First-principles data

- Ca3Bi3As2PSe3 [Cm]: PBEsol cell volume per atom 26.0 A^3/atom
- CsCl-type ruthenium monosilicide, Sb_Si center, 1 of 16 replaced: HSE06 electronic density of states near the Fermi level (within about 0.4 eV) 0.123 states/eV per atom
- CaV2Ga4 [I4/mmm], neutral Ca-on-Ga antisite, 28-atom cell, from the pure elements: PBEsol ΔE_f 3.05 eV
- Co₂Na₅S₄Br [I4mm, tetragonal], neutral Coᵢ center, 36-atom supercell, referenced to the pure elements: PBEsol (remark: doubtful) ΔE_f 1.88 eV
- zircon-type LuVO4 [I41/amd], Li substituting for V, 1 in 6: r2SCAN total magnetization of the cell 4 Bohr magnetons, largest atomic spin magnetic moment 0.781 Bohr magnetons
- Y₃MgN [Pm-3m, cubic], neutral Yᵢ center, simulation box of 40 atoms: r2SCAN electronic density of states near the Fermi level (within about 0.4 eV) 0.662 states/eV per atom
- Bi₄P₄Te₃S [Pm, monoclinic]: r2SCAN (remark: doubtful: it includes the strain energy of another functional's geometry) formation energy 0.05 eV/atom
- Ti6ZnBi [Pm-3], Sb substituting for Bi, 1 in 4: HSE06 electronic density of states near the Fermi level (within about 0.4 eV) 0.985 states/eV per atom
- LaCO [C2/m, monoclinic], (010) surface plane, 7.9 Å slab: PBEsol ionization energy 4.54 eV
- HfZr4Zn3 [P4/mmm], Ta substituting for Zr (next to 4 Hf, 4 Zn and 4 Zr), 1 in 16: r2SCAN (remark: doubtful: the cell may not be fully relaxed) substitution energy 0.70 eV
- ReW₃S₄Se₄ [Pmm2, orthorhombic], P_Se center (site 2 of 2), 1 of 8 replaced: r²SCAN+D3(BJ) a 3.258 Å, length of lattice vector b 12.40 Å, lattice parameter c 5.590 Å, ⟨d_NN⟩ (dopant site, 3-fold coordination) 2.411 Å, relative change in mean atomic volume -2.160 %
- Hf3Zr4TiN8 [Cm]: HSE06 electronic density of states near the Fermi level (within about 0.4 eV) 0.291 states/eV per atom